Calculated properties

compound	symmetry	system	method	result
CrCu2I6	R3	-	rev-vdW-DF2	formation energy -0.49 eV/atom
CoSr2B2O6	C2/m	(001) biaxial strain, ε = -1.5%	PBEsol	longest distance from B to its first shell of neighbours 1.388 Å; strain normal to the (001) plane 1.475 %
Na2CoNiO4	C2/m	-	MACE-MPA-0 (machine-learned potential)	lowest optical phonon at the zone centre (negative if imaginary) 154.0 cm⁻¹
Cd3BeTeS3	Amm2	fixed BeHg3TeS3 cell	BEEF-vdW	onset of strong absorption (10 per μm) 2.584 eV; reflectance at 589 nm 23.58 %; refractive index at 589 nm 2.861; extinction coefficient at 589 nm 0.262; refractive index at 193 nm 1.897; extinction coefficient at 193 nm 1.791